[r2SCAN+rVV10] otherwise H-covered Ge(110), gain peak (mostly the antisymmetric B-H stretch of BH2 bonded to Ge) in the infrared difference spectrum (after less before, reacting groups only, field normal to the surface, 20 cm-1 line width) of the step BH3(g) → BH2* + H* (at two bonded surface atoms (bare Ge and bare Ge)), 1.4 nm² cell (remark: not checked against measurements; the product may have lower forms): gain in integrated IR intensity per cell, taken as that of one line of matching height = 3.3 km/mol
[r2SCAN+rVV10] otherwise H-terminated Si(001)-2×1, gain peak (mostly the symmetric C-H stretch of CH3 bonded to Ge) in the infrared difference spectrum (after less before, reacting groups only, field normal to the surface, 20 cm-1 line width) of the step SiH3CH3(g) → SiH3* + CH3* (at neighbouring atoms of two dimers in one row (bare Ge and bare Ge)), supercell cross-section 2.4 nm² (remark: not checked against measurements; the product may have lower forms): gain in integrated IR intensity per cell, taken as that of one line of matching height = 3.1 km/mol
[r2SCAN+rVV10] OH-terminated amorphous InGaZnO4 (6.9 OH nm⁻²), gain peak (mostly the antisymmetric deformation of CH3 bonded to Al) in the infrared difference spectrum (after less before, reacting groups only, field normal to the surface, 20 cm-1 line width) of the step O-H* + AlMe3 → O-AlMe2* + CH4, supercell cross-section 1.2 nm² (remark: not checked against measurements; one small patch, and a learned potential made the glass; the product may have lower forms): gain in integrated IR intensity per cell, taken as that of one line of matching height = 2.0 km/mol
[r2SCAN+rVV10] m-HfO2(001), aminated, with bridging NH2 and bridging OH densities of 3.8 and 3.8 per nm² respectively, gain peak (mostly the O-H stretch of hydrogen-bonded OH bonded to two Hf) in the infrared difference spectrum (after less before, reacting groups only, field normal to the surface, 20 cm-1 line width) of the step N-H* + SiMe3(NMe2) → N-SiMe3* + HNMe2, supercell cross-section 1.1 nm² (remark: not checked against measurements; the product may have lower forms): gain in integrated IR intensity per cell, taken as that of one line of matching height = 5.4 km/mol
[r2SCAN+rVV10] bare Ru(0001), gain peak (mostly the C-H stretch of CH3 bonded to C; the lower in wavenumber of 2 such) in the infrared difference spectrum (after less before, reacting groups only, field normal to the surface, 20 cm-1 line width) of the step Cu(acac)2 → Cu(acac)* + acac*, 1.0 nm² cell (remark: not checked against measurements; the product may have lower forms): gain in integrated IR intensity per cell, taken as that of one line of matching height = 1.1 km/mol